Task: estimate the r2SCAN meta-GGA result for an O atom (bonded to 2 In and 1 Zn; 2.42 Å from the defect) at an O vacancy holding one H (charge +1; as H on metal; the missing O was bonded to 1 Ga and 3 Zn; nearest metals Ga at 1.8 Å, Zn at 2.1 Å, Zn at 2.4 Å, Zn at 2.5 Å and In at 3.2 Å) in amorphous 3:2:1 indium-gallium-zinc oxide (remark: not checked against measurements; a learned potential made the glass; without the cell's charged background, about 0.2 eV higher per unit of positive charge; with the core hole its sign may differ).
Answer: initial-state O 1s binding energy relative to the average for oxygen in the defect-free film -0.56 eV and initial-state O 1s core-level shift (CLS) from the same atom's binding energy in the pristine structure 0.25 eV